{"formula": "CdGe₂Cl₆", "sg": "P3̄m1, no. 164", "xc": "optB88-vdW", "atomic volume [Å3/atom]": 26}
{"formula": "MgCr₄Se₈", "sg": "R3m, no. 160", "xc": "MACE-MPA-0 (machine-learned potential)", "remark": "doubtful; without LO-TO splitting", "highest optical phonon frequency at Γ [1/cm]": 237}
{"formula": "W₃Mo₂", "sg": "Fmmm, no. 69", "xc": "GGA-PBEsol", "ΔEf [eV atom⁻¹]": 0.0}
{"formula": "SrTl", "sg": "Pm3̄m, no. 221", "case": "+2.4% equibiaxial strain in (001)", "xc": "GGA-PBE", "remark": "doubtful", "ΔE vs. the undeformed cell [meV atom⁻¹]": 6.872}
{"formula": "WRe₃B₈", "sg": "Imm2, no. 44", "xc": "GGA-PBEsol", "average DOS within approximately ±0.4 eV of the Fermi level [states/eV per atom]": 0.259}
{"formula": "MgZn₂HgSe₄", "sg": "Pmm2, no. 25", "xc": "PBE+D3(BJ)", "atomic volume [Å3/atom]": 25}
{"formula": "Si3Ge2Sn", "sg": "P3m1", "case": "+1.2% biaxial strain in the (10-10) plane", "xc": "SevenNet-0 (machine-learned potential)", "atomic volume [Å3/atom]": 24}
{"formula": "hcp zirconium", "case": "+2.25% shear deformation between [0001] and [11̄00]", "xc": "EAM (force field)", "lowest optical-branch frequency at the BZ center (negative for an imaginary mode) [1/cm]": 88.86}
{"formula": "ferroelectric lithium tantalate", "sg": "R3c, no. 161", "xc": "GGA-PBE", "remark": "doubtful", "electron effective mass [m₀]": 0.97}
{"formula": "In₂GaAlO₆", "sg": "Cm, no. 8", "xc": "RPBE", "remark": "doubtful: it includes the strain energy of another functional's geometry", "ΔEf [eV atom⁻¹]": -1.7}
{"formula": "HgCr2Al2O7", "sg": "C2/c", "xc": "r²SCAN", "magnetization M [μB/atom]": 0.5}
{"formula": "SnSi2O6", "sg": "C2", "case": "-0.5% uniaxial strain along [100]", "xc": "GGA-PBE", "maximum first-shell Si–neighbour separation r_max [Å]": 1.641, "average lateral strain [%]": 0.128}